Compound & Space group & Theory & Result \\
\hline
Mg4MnTaN6 & No. 5 & r2SCAN & formation energy -0.99 eV/atom \\
CsSe4S5 & No. 2 & r2SCAN+rVV10 & shear modulus 5 GPa; Young's modulus 12 GPa \\